r²SCAN+rVV10 gives CsReO2F4 in #113 an average volume per atom of 22.4 Å³/atom. DFT-r2SCAN predicts that CuSe2 (copper diselenide) in #12 has an interband imaginary permittivity ε″ at 0.5 eV of 26, an interband imaginary permittivity ε″ at 0.75 eV of 9.6, an interband imaginary permittivity ε″ at 1 eV of 4.0, an interband imaginary permittivity ε″ at 1.25 eV of 5.0, an interband imaginary permittivity ε″ at 1.5 eV of 6.4 and an interband imaginary permittivity ε″ at 2 eV of 8.1. DFT-r2SCAN gives La3RhAl in #12 an unscreened free-carrier plasma energy ħω_p of 2.49 eV, a minimum Drude plasma frequency over polarization directions of 2.26 eV, a lowest plasmon energy ħω_pl of 10.94 eV, a quasi-static Q_LSPR (−ε1/ε2) at 633 nm of 0.16, a solar absorptance αs (opaque) of 40 % and a visible light transmission (VLT) through a 10 nm film of 23 %. r²SCAN+rVV10 gives C17H19NO2 in #4 an average net Bader charge per C atom of 0.16 e, an average net Bader charge per H atom of 0.05 e, an average net Bader charge per O atom of -1.20 e and an average net Bader charge per N atom of -1.36 e. DFT-r2SCAN predicts that VO2F in P31 has a V 3d orbital occupancy per atom of 2.8, a centroid of the occupied V 3d PDOS (E_VBM = 0) of -3.43 eV, an O 2p orbital occupancy per atom of 4.6, a centroid of the occupied O 2p PDOS (E_VBM = 0) of -2.28 eV, a F 2p orbital occupancy per atom of 5.5 and a centroid of the occupied F 2p PDOS (E_VBM = 0) of -3.30 eV. DFT-r2SCAN predicts that Nb3Cu2 in I4/mmm (remark: metallic, and in good metals electrons carry most of the heat) has an electronic thermal conductivity κe at room temperature estimated using the Wiedemann-Franz law of 34 W/(m·K), a B/G of 2.88, a longitudinal wave speed cL of 5.40 km/s, a transverse speed of sound of 2.63 km/s, an average speed of sound of 2.96 km/s, a Debye characteristic temperature of 352 K and a minimum lattice contribution to the thermal conductivity of 0.95 W/(m·K). r²SCAN+rVV10 predicts that SnICl in #62 has a mh* along b of 0.69 m_0, a hole effective mass along [100] of 1.9 m_0 and a mh* along c of 1.9 m_0. r²SCAN+U predicts that Ni2CoMn3(PO4)6 in #1 has an effective electron mass at 3° to the [11−1] direction of 4.6 m_0 and an effective electron mass at 4° to the [1−11] direction of 7.5 m_0. DFT-r2SCAN predicts that Sr2Pd4GeSi3 in #115 has a mean Bader atomic volume of strontium of 17.4 Å^3, a mean Bader atomic volume of palladium of 21.2 Å^3, a mean Bader atomic volume of germanium of 17.8 Å^3 and a mean Bader atomic volume of silicon of 16.9 Å^3. r²SCAN+U gives CaZrV2O7 in #5 an average vanadium spin moment with its induced spin polarisation included of 1 μ_B. r²SCAN+rVV10 gives Li6HgI8 in Fm-3m an average net Bader charge per Li atom of 0.91 e, an average net Bader charge per Hg atom of 0.53 e and an average net Bader charge per I atom of -0.75 e. r²SCAN+rVV10 gives Ag2HfTe3 in #11 a m*e (∥ layers) of 0.34 m_0, an electron effective mass for density of states calculations of 1.4 m_0, a conduction band effective density of states Nc at room temperature of 4e+19 per cm³, an energy separation between the two lowest conduction bands of 0.09 eV, an effective hole mass of 0.66 m_0 and an in-plane mh* of 0.45 m_0. r²SCAN+rVV10 predicts that Rb3Pb2Br5Cl2 in #139 has an effective mass of electrons of 0.31 m_0. r²SCAN+rVV10 predicts that Na2Se2 (sodium diselenide) in #194 has a ∂Eg/∂p of -2.2 meV/GPa, a theoretical hydrostatic deformation potential of the gap (dE_g/dlnV) of 0.06 eV, a theoretical logarithmic volume derivative of the minimum direct bandgap of 0.06 eV and a B of 26.4 GPa. DFT-r2SCAN predicts that Sc8FeAl2 in C2/m has a (ρλ)_max (worst transport axis) of 50.6 ×10⁻¹⁶ Ω m² and a current spin polarization of 40 %. r²SCAN+U gives NaUI6 in C2 an effective mass of electrons of 8.40 m_0. r²SCAN+rVV10 predicts that Sr2CuAs2 in #12 has a partial DOS of Sr 4d states at EF per eV and Sr atom of 0.054, a partial DOS of Cu 3d states at EF per eV and Cu atom of 0.004, a partial DOS of As 4s states at EF per eV and As atom of 0.001 and a partial DOS of As 4p states at EF per eV and As atom of 0.019. DFT-r2SCAN predicts that RhPTe in #61 has a r2SCAN band gap without spin-orbit coupling of 0.75 eV. DFT-r2SCAN gives ErCrB4 in #55 an average volume per atom of 9.6 Å³/atom. DFT-r2SCAN gives Eu2ZnN2 in #139 a net magnetic moment μ of 2.79 μ_B/atom. DFT-r2SCAN predicts that NbMnFeSi in #216 has a mean Bader atomic volume of niobium of 12.2 Å^3, a mean Bader atomic volume of manganese of 11.3 Å^3, a mean Bader atomic volume of iron of 11.9 Å^3 and a mean Bader atomic volume of silicon of 13.4 Å^3. DFT-r2SCAN gives Sr2Au4Zn3Bi in #115 a mean Bader atomic volume of strontium of 19.6 Å^3, a mean Bader atomic volume of gold of 28.0 Å^3, a mean Bader atomic volume of zinc of 16.1 Å^3 and a mean Bader atomic volume of bismuth of 28.5 Å^3. r²SCAN+rVV10 predicts that Fr2KInAs2 in #72 has a mean Bader atomic volume of francium of 46.4 Å^3, a mean Bader atomic volume of potassium of 21.1 Å^3, a mean Bader atomic volume of indium of 22.5 Å^3 and a mean Bader atomic volume of arsenic of 42.1 Å^3. DFT-r2SCAN gives Ca2Pd3P3 in Immm an interband imaginary permittivity ε″ at 3 eV of 8.6 and an interband imaginary permittivity ε″ at 5 eV of 6.3. r²SCAN+U predicts that Ag5CuF8 in Cm has a mean Bader atomic volume of silver of 16.9 Å^3, a mean Bader atomic volume of copper of 9.7 Å^3 and a mean Bader atomic volume of fluorine of 12.2 Å^3. DFT-r2SCAN gives Pd9GaSb2 in #123 a color coordinate L* of 84, a CIE 1976 a* coordinate of -1, a CIE 1976 b* coordinate of 0.00 and a CIELAB chroma C* of 1. r²SCAN+rVV10 predicts that α-bismuth monoiodide in #12 has an elastic tensor component C46 of 0.1 GPa. DFT-r2SCAN predicts that Na3FeSn3S8 in R-3m has a theoretical E_gap with SO coupling of 0.00 eV. r²SCAN+rVV10 shifted to the HSE06 gap gives C15H15MnN4O5 in #2 a RI at 589 nm (30° from the c axis) of 1.72, a n (λ = 589 nm, E at 59° to b) of 1.76 and a n (λ = 589 nm, E at 31° to b) of 1.87. r²SCAN+rVV10 gives K3CeU2Te6 in #12 a magnitude of the Ce spin magnetic moment with spin-orbit coupling of 1.07 μ_B and a magnitude of the U spin magnetic moment with spin-orbit coupling of 2.64 μ_B. GW (G0W0 from r²SCAN) predicts that Lu2GeO5 in #14 has a theoretical electronic band gap of 6.24 eV. DFT-r2SCAN predicts that La3Mn2N5 in Immm has a G-modulus of 87.6 GPa, a tensile modulus of 219 GPa, a Poisson coefficient of 0.25, a density ρ of 6.78 g/cm³, a B of 147 GPa and a universal elastic anisotropy (AU) of 0.21.